Simulation summary

According to r²SCAN, intermetallic KBaBi [No. 216] has a bulk modulus of 19 GPa.

According to r²SCAN, iron aluminum silicide (Fe3Al2Si3) [No. 2] has a formation energy of -0.29 eV/atom.

According to r²SCAN, Zn2CrSe3 [Imm2] has a formation energy of -0.69 eV/atom.

According to r2SCAN+rVV10, bismuth indium telluride (Bi3InTe4) [No. 6] has a plasma frequency along a of 1.11 eV, a plasma frequency along b of 1.09 eV, a plasma frequency along c of 0.69 eV and a highest plasma frequency of any direction of 1.11 eV.

According to r²SCAN, palladium sulfide (Pd3S) [No. 155] has a magnetic moment of 0.00 μB/atom.

According to r2SCAN+U+rVV10, for one domain at 0 K, calcium iron tantalum oxide (Ca2FeTaO6) [No. 146] has a size of the longitudinal piezoelectric coefficient d along c of 31.2 pC/N.

According to HSE, Na3Mg6Sc(PO4)6 [No. 167] has a calculated least direct gap of 6.47 eV.

According to HSE, Cs2I4O11 [No. 4] has a formation energy of -0.57 eV/atom.